DFT results

Formula	Symmetry	Functional	Remark	Result
NaBeSb	#187	PET-OMAD-S (machine-learned potential)	-	shear modulus (VRH average) 22.41 GPa; modulus of elasticity (Hill average) 55.25 GPa; C11 122.9 GPa; C12 29.24 GPa; C13 4.46 GPa; C33 40.85 GPa
TiCoBi	#216	PET-OMAD-S (machine-learned potential)	-	shear modulus (VRH average) 55.09 GPa; modulus of elasticity (Hill average) 145.0 GPa; C11 239.2 GPa; C12 77.58 GPa; C44 42.43 GPa; Poisson's ratio (Voigt–Reuss–Hill average) 0.316
Hf2Nb3Pt	R-3m	PET-OMAD-S (machine-learned potential)	-	shear modulus (VRH average) 53.06 GPa; modulus of elasticity (Hill average) 143.2 GPa; C11 217.8 GPa; C12 125.7 GPa; C13 118.4 GPa; C33 264.9 GPa
K3NaN4Br2	#8	PET-MAD-S 1.6 (machine-learned potential)	-	shear modulus (VRH average) 10.49 GPa; modulus of elasticity (Hill average) 26.06 GPa; Poisson's ratio (Voigt–Reuss–Hill average) 0.242; polycrystalline longitudinal sound velocity 3.533 km s⁻¹; transverse sound velocity vt of the polycrystalline aggregate 2.060 km s⁻¹; Debye temperature from elastic constants 236.1 K
In3BP4	#115	GFN1-xTB (tight binding)	-	shear modulus (VRH average) 25.99 GPa; modulus of elasticity (Hill average) 70.45 GPa; C11 112.0 GPa; C12 53.13 GPa; C13 69.71 GPa; C33 128.0 GPa
Ir3Zn	#65	PET-MAD-S 1.6 (machine-learned potential)	-	shear modulus (VRH average) 119.9 GPa; modulus of elasticity (Hill average) 309.6 GPa; Poisson's ratio (Voigt–Reuss–Hill average) 0.291; polycrystalline longitudinal sound velocity 4.638 km s⁻¹; transverse sound velocity vt of the polycrystalline aggregate 2.517 km s⁻¹; Debye temperature from elastic constants 346.2 K
AlGa4N3O3	#25	HSE06	-	shear modulus (VRH average) 55.37 GPa; modulus of elasticity (Hill average) 144.4 GPa; max. Γ phonon freq. (computed cell) 879.5 1/cm; Al5N3O3–Ga5N3O3 mixing energy (Pmm2 endmembers as reference) 39.61 meV per atom; Poisson's ratio (Voigt–Reuss–Hill average) 0.304; polycrystalline longitudinal sound velocity 6.320 km s⁻¹
RuAl2	#62	PET-OMAD-S (machine-learned potential)	-	shear modulus (VRH average) 95.88 GPa; modulus of elasticity (Hill average) 240.9 GPa; relative total energy (I4/mmm phase taken as zero) 21.16 meV per atom; Poisson's ratio (Voigt–Reuss–Hill average) 0.256; polycrystalline longitudinal sound velocity 6.835 km s⁻¹; transverse sound velocity vt of the polycrystalline aggregate 3.913 km s⁻¹
Sc3GaO	Pm-3m	PET-OMat-S (machine-learned potential)	-	shear modulus (VRH average) 61.67 GPa; modulus of elasticity (Hill average) 153.5 GPa; C11 188.2 GPa; C12 56.10 GPa; C44 58.93 GPa; Poisson's ratio (Voigt–Reuss–Hill average) 0.244
CdHg2In3Sb3Se3	Cm	MACE-MPA-0 (machine-learned potential)	-	shear modulus (VRH average) 15.02 GPa; modulus of elasticity (Hill average) 39.96 GPa; Poisson's ratio (Voigt–Reuss–Hill average) 0.330; polycrystalline longitudinal sound velocity 3.140 km s⁻¹; transverse sound velocity vt of the polycrystalline aggregate 1.581 km s⁻¹; Debye temperature from elastic constants 163.5 K
Ag2CdSiTe4	#121	PET-OMAD-S (machine-learned potential)	-	shear modulus (VRH average) 15.20 GPa; modulus of elasticity (Hill average) 40.99 GPa; C11 59.10 GPa; C12 40.32 GPa; C13 36.98 GPa; C33 59.31 GPa
Ag2CdSnSe2S2	#6	PBEsol	-	shear modulus (VRH average) 11.54 GPa; modulus of elasticity (Hill average) 32.31 GPa; max. Γ phonon freq. (computed cell) 291.6 1/cm; Ag2CdSnS4–Ag2CdSnSe4 mixing energy (Pm endmembers as reference) 9.706 meV per atom; Poisson's ratio (Voigt–Reuss–Hill average) 0.400; polycrystalline longitudinal sound velocity 3.560 km s⁻¹
NbAlCo4	#216	HSE06	doubtful	shear modulus (VRH average) 57.93 GPa; modulus of elasticity (Hill average) 149.8 GPa; C11 170.3 GPa; C12 95.30 GPa; C44 77.51 GPa; Poisson's ratio (Voigt–Reuss–Hill average) 0.292
Ti2TaNbC4	#47	PET-OMAD-S (machine-learned potential)	-	shear modulus (VRH average) 165.0 GPa; modulus of elasticity (Hill average) 409.3 GPa; Poisson's ratio (Voigt–Reuss–Hill average) 0.241; polycrystalline longitudinal sound velocity 7.636 km s⁻¹; transverse sound velocity vt of the polycrystalline aggregate 4.463 km s⁻¹; Debye temperature from elastic constants 673.6 K
ZrRuCoGa	#216	HSE06	-	shear modulus (VRH average) 115.9 GPa; modulus of elasticity (Hill average) 291.7 GPa; C11 346.5 GPa; C12 128.8 GPa; C44 120.8 GPa; Poisson's ratio (Voigt–Reuss–Hill average) 0.259
NiRh5	#187	PET-OMat-S (machine-learned potential)	-	shear modulus (VRH average) 83.81 GPa; modulus of elasticity (Hill average) 224.0 GPa; C11 379.0 GPa; C12 155.7 GPa; C13 151.4 GPa; C33 375.2 GPa